Computed values

- gallium aluminum antimonide (GaAlSb2) in P-4m2, Cu at the Ga position, an ordered alloy: r²SCAN+rVV10 copper Bader net charge at a total defect charge of -1 0.01 e, copper Bader net charge at a total defect charge of -2 -0.02 e
- (110) CuCl, top Cu atom (originally bonded to 3 Cl) carrying 1 en (en = ethylenediamine), 1.60 nm² cell: r²SCAN+rVV10 (remark: the whole slab distorted, so it may not be the real surface) Bader charge of the Cu atom 0.63 e, total Bader charge of the ligands 0.26 e, Δz of the Cu atom (positive outward) 0.51 Å, minimum bond length of the Cu atom to the surface 2.26 Å, no. of Cu-surface bonds left 1